ordered Ta0.5Nb0.5Ir3 [P-6m2, no. 187] / r2SCAN meta-GGA / cell parameter a 5.550 Å / lattice parameter c 4.463 Å / density ρ 19.91 g/cc / average nearest-neighbor distance 2.739 Å
HfO8Ti2Zr [Cm, no. 8], (001) plane strained biaxially by -1.6% / r2SCAN meta-GGA / electron effective mass m* 0.93 m_0
Fe2Pb3Rh8SnZn2 [I4/mmm, no. 139], [001] axis strained uniaxially by -0.8% / HSE12s / theoretical band gap 0.00 eV
O4S3TeZr4 [I4mm, no. 107] / rev-vdW-DF2 / atomic volume 16.6 Å^3/atom
Fe2Ni9Pt [Cmmm, no. 65], [001] axis strained uniaxially by +3% / DFT (PBEsol) / theoretical band gap 0.00 eV
FeNiAu2 [P4mm] / r2SCAN meta-GGA (remark: doubtful: it includes the strain energy of another functional's geometry) / formation enthalpy 0.06 eV per atom
As3In5S3 [Pmm2, no. 25] / HSE06 hybrid DFT / theoretical band gap 0.86 eV
VS2 (vanadium disulfide) [Pa-3, no. 205] / r²SCAN+D3(BJ) (remark: doubtful: a missing or small moment may come from starting with too little spin, or none) / energy difference ΔE with respect to the octahedral 1T phase 27.57 meV per atom
Mn4FePtNi4 [P4mm], +1.6% biaxial strain in the (001) plane / OFR2 / density of electronic states g(E) within roughly 0.2 eV on either side of the Fermi level 0.749 states/eV per atom / spin polarization near the Fermi level -28.16 % / largest on-site spin moment 3.585 μ_B
Tl2MnFCl3 [Immm] / DFT (PBEsol) (remark: not the ground state) / isotropic aggregate V_S 1.157 km s⁻¹ / elastic-constant Debye temperature T_D 135.0 K
C6H12N2PdS4 [P-1], at 3 GPa / HSE06+D3 / atomic volume 9.7 Å^3/atom
AsC4Hf5 [Immm, no. 71] / HSE06 hybrid DFT / formation enthalpy -0.92 eV per atom